{"compound": "gas-phase dissociative electron attachment e⁻ + Sn(NMe2) → Sn + NMe2⁻", "method": "CCSD(T)//ωB97X-D3(BJ)", "remark": "not checked against measurements; an atom's spin-orbit lowering may be too small", "thermochemical threshold energy at 0 K [eV]": 2.07}
{"compound": "α-cristobalite SiO₂ cut along the (101) plane and hydroxylated to 4.9 Q³ Si–OH groups per nm²", "system": "etch step (*O)3Ge(OH) + HF(g) → (*O)3GeF + H2O(g) (HF replacing OH; Ge in place of the reacting Si atom), 1.63 nm² cell", "method": "rev-vdW-DF2//r2SCAN+rVV10", "remark": "r2SCAN+rVV10 missed its lab check on barriers", "activation barrier (from the adsorbed state) [eV]": 0.85, "transition-state energy (relative to the separated reactants) [eV]": 0.26, "reverse barrier (from the adsorbed products) [eV]": 0.99}
{"compound": "Al at the Σ11 (113)[1-10] symmetric tilt grain boundary in fcc Cu", "system": "1.18 solute atoms per nm²", "method": "RPBE", "remark": "the same calculation in r2SCAN missed its lab check", "segregation energy from its most stable site in bulk Cu (negative if bound) (most stable site) [eV]": -0.06}
{"compound": "(CH₃)₂NNH₂* → N(CH₃)₂* + NH₂* on Ir(111) precovered with 9.7 F atoms/nm²", "system": "1.03 nm² cell", "method": "RPBE//rev-vdW-DF2", "remark": "the barrier may be too low, as DFT didn't follow the whole path; any barrier to entering the layer is left out", "energy of the transition state relative to the gas-phase reactant [eV]": -1.30}